We ran PBE+D3(BJ) on SnGeSe4 (P2/m) and found that its mean spacing of the layers is 5.921 Å. We ran PW91 on ScTaPb4 (F222) and found that its density of states within about 0.4 eV of the Fermi level is 0.600 states/eV per atom. When the neutral Hg self-interstitial in ZnHgSeTe (R3m) (simulation box of 28 atoms) is calculated with GGA-PBE, the largest shift of a host atom is 0.832 Å. We ran vdW-DF2 on a (110)-oriented surface of L10 NiFe (3.6 Å thin film) and found that its net moment is 1.81 μB per atom. We ran LDA on HgBrI (P-4m2) (remark: doubtful: it includes the strain energy of another functional's geometry) and found that its energy of formation is -0.67 eV per atom. We ran HSE06@PBE on a (110)-oriented surface of zinc blende SiGe (11.8 Å slab, dangling bonds saturated with H) and found that its calculated smallest direct gap is 1.571 eV. When a P atom occupying a Se lattice site (next to 2 Sn and 1 Ta) in TaSnS2Se2 (Pm) (1-in-8 replacement) is calculated with LDA, the density of states within about 0.4 eV of the Fermi level is 0.311 states/eV per atom. When a (11-20)-oriented surface of SnSiGe2 (P3m1) (6.2 Å slab, dangling bonds saturated with H) is calculated with WC, the electron affinity is 3.02 eV.